DFT results

Li3Ni4Sn2 (space group No. 164) | r²SCAN (remark: the magnetic order is undecided) | magnetic moment: 0.05 μB/atom
HfNbC (space group No. 31) | GGA-PBEsol | magnetic moment: 0.00 μB/atom